DFT results

Compound; Space group; System; Theory; Result
Cu2Se3; Pnnm; -; r²SCAN+rVV10; atomic volume 20.0 Å3/atom
Fe2Al7Si2; P21/c; -; r2SCAN; "G 95 GPa; Young's modulus E 227 GPa"
As4Te4; P21/c; -; r2SCAN; K0 9 GPa
Bi2Sn3Te3; Pm-3m; (110) surface; r²SCAN+rVV10; surface formation energy 0.45 J/m2